DFT results

Crystal  Symmetry  Method  Remark  Energy of mixing from BaCdF4 and SrCdF4 in the Cmc21 structure [meV/atom]
BaSrCd2F8  Cm  WC  doubtful: the cell and its end members may not have kept one structure  4.857